Simulation summary

Ge3N4 [I-43d], -0.75% biaxial strain in the (111) plane; DFT (PBEsol); average electron effective mass 0.22 m0
SnRuBa$_{2}$O$_{6}$ [P4/mmm], -2% [100] uniaxial strain; PET-OMat-S (machine-learned potential); mean atomic volume 13.9 A^3/atom